Computed values

Formula, Space group, Method, Result, measured
AgAl5S8, F-43m, r2SCAN+rVV10, mass density 3.23 g/cm3; formation energy with respect to competing phases 20 meV/atom; cohesive energy per atom 4.46 eV atom⁻¹, "Ag0.5Al2.5S4 (alloy, spinel, Fd-3m): density 3.26 g/cm³ (X-ray density)"
PdYSb, "Pnma, #62", r2SCAN+rVV10, mass density 8.04 g/cm3; formation energy with respect to competing phases 69 meV/atom; cohesive energy per atom 5.03 eV atom⁻¹; total density of states (TDOS) at EF 0.07 per eV per atom, -
AlCd2LiS4, "P21, #4", r2SCAN+rVV10, mass density 3.63 g/cm3; cohesive energy per atom 3.61 eV atom⁻¹, -
LuYO4, "Cm, #8", DFT (r2SCAN), mass density 7.26 g/cm3; formation energy with respect to competing phases 17 meV/atom; cohesive energy per atom 6.51 eV atom⁻¹, -
WHf11Sc12N24, "P-6m2, #187", DFT (r2SCAN), mass density 9.23 g/cm3; formation energy with respect to competing phases 29 meV/atom; cohesive energy per atom 7.06 eV atom⁻¹; total density of states (TDOS) at EF 0.13 per eV per atom, -
Ca7Bi4Al4O7, C2/c, DFT (r2SCAN), mass density 4.51 g/cm3; cohesive energy per atom 4.88 eV atom⁻¹, -
SnMgCaTe3, "P3m1, #156", r2SCAN+rVV10, mass density 5.19 g/cm3; formation energy with respect to competing phases 51 meV/atom; cohesive energy per atom 3.51 eV atom⁻¹, -
Ga2S3, "P-31m, #162", rev-vdW-DF2, mass density 3.72 g/cm3; formation energy with respect to competing phases 46 meV/atom, Ga2S3 (Cc): density 3.6 g/cm³
CuPo, "P63mc, #186", r2SCAN+rVV10, mass density 8.43 g/cm3; formation energy with respect to competing phases 218 meV/atom; cohesive energy per atom 3.08 eV atom⁻¹; total density of states (TDOS) at EF 0.61 per eV per atom, -
InZnLa3S7, "P63, #173", r2SCAN+rVV10, mass density 4.77 g/cm3; formation energy with respect to competing phases 28 meV/atom; cohesive energy per atom 5.11 eV atom⁻¹, -
TaAlO4, "Cmmm, #65", DFT (r2SCAN), mass density 7.29 g/cm3; formation energy with respect to competing phases 57 meV/atom; cohesive energy per atom 6.97 eV atom⁻¹, "TaAlO4 (alumotantite, Pbcn): density 7.47 g/cm³"
Na4Al3Ge3O14N, "P-4, #81", DFT (r2SCAN), mass density 2.81 g/cm3; formation energy with respect to competing phases 17 meV/atom; cohesive energy per atom 5.05 eV atom⁻¹, -
ZnMgTe2, "I-42d, #122", DFT (r2SCAN), mass density 4.60 g/cm3; formation energy with respect to competing phases 14 meV/atom; cohesive energy per atom 2.73 eV atom⁻¹, -
Sn5In6Ni6Co3Rb2, "R3m, #160", r2SCAN+rVV10, mass density 6.70 g/cm3; formation energy with respect to competing phases 121 meV/atom; cohesive energy per atom 3.72 eV atom⁻¹; total density of states (TDOS) at EF 0.48 per eV per atom, -
YIn2O2, R-3m, DFT (r2SCAN), mass density 5.77 g/cm3; formation energy with respect to competing phases 109 meV/atom; cohesive energy per atom 5.06 eV atom⁻¹; total density of states (TDOS) at EF 0.16 per eV per atom, -
MgAg2SiO4, "Pc, #7", r2SCAN+rVV10, mass density 5.37 g/cm3; formation energy with respect to competing phases 40 meV/atom; cohesive energy per atom 5.01 eV atom⁻¹, -